1. BiScCl6 [P-31c, no. 163]: DFT-r2SCAN density ρ 3.16 g/cc, energy above the convex hull of competing phases 2 meV per atom, cohesion energy 3.56 eV/atom
2. KInP2 [P21, no. 4]: r²SCAN+rVV10 density ρ 3.22 g/cc, energy above the convex hull of competing phases 19 meV per atom, cohesion energy 3.13 eV/atom
3. Ca3N2 [Ia-3, no. 206]: DFT-r2SCAN density ρ 2.66 g/cc, energy above the convex hull of competing phases -63 meV per atom, cohesion energy 4.12 eV/atom; vs lab value: density 2.62 g/cm³
4. V5Si3 [I4/mcm]: DFT-r2SCAN density ρ 5.48 g/cc, energy above the convex hull of competing phases -74 meV per atom, cohesion energy 5.29 eV/atom, Fermi-level density of states 0.58 per eV per atom; vs lab value: density 5.27 g/cm³
5. NiAlBO4 [Pnma, no. 62]: r²SCAN+U density ρ 4.43 g/cc, energy above the convex hull of competing phases -3 meV per atom
6. ScZn3 [Pm-3m, no. 221]: DFT-r2SCAN density ρ 6.10 g/cc, energy above the convex hull of competing phases 99 meV per atom, cohesion energy 2.37 eV/atom, Fermi-level density of states 0.79 per eV per atom
7. BiAl2S4 [P4/nnc, no. 126]: DFT-r2SCAN density ρ 3.74 g/cc, energy above the convex hull of competing phases -41 meV per atom, cohesion energy 4.07 eV/atom
8. ZrW2N4 [P-31m]: DFT-r2SCAN density ρ 10.71 g/cc, energy above the convex hull of competing phases 110 meV per atom, cohesion energy 6.85 eV/atom, Fermi-level density of states 0.06 per eV per atom
9. LuAl4C3N [P3m1]: DFT-r2SCAN density ρ 5.25 g/cc, energy above the convex hull of competing phases 47 meV per atom, cohesion energy 5.83 eV/atom
10. Hf3CO4 [Cmcm, no. 63]: DFT-r2SCAN density ρ 9.02 g/cc, energy above the convex hull of competing phases 133 meV per atom, cohesion energy 7.75 eV/atom
11. ordered Hg0.5Cd0.5Se [P-4m2, no. 115]: r²SCAN+rVV10 density ρ 6.81 g/cc, energy above the convex hull of competing phases 17 meV per atom, cohesion energy 2.34 eV/atom
12. TiPdAs [P-62m, no. 189]: r²SCAN+rVV10 density ρ 8.11 g/cc, cohesion energy 4.94 eV/atom, Fermi-level density of states 0.129 per eV per atom